compound, case, functional, Wiberg index of the scissile Ga–N bond to the leaving group, IAO net charge q(Ga) of the central atom [e], q_IAO(leaving N) [e], Ga-F Wiberg bond order (forming bond)
transition state of the first step in aqueous-phase Ga-N cleavage of the GaN model compound GaF2(H2O)-NHGa(OH)2(H2O) by HF plus H3O⁺, "3 further explicit waters, etchant at 1 mol/L, its parts already together, a path on which the metal first binds the new group; at this point: Ga-F forms and H transfer", ωB97M-V/SMD//B3LYP-D4, 0.56, 1.41, -0.94, 0.12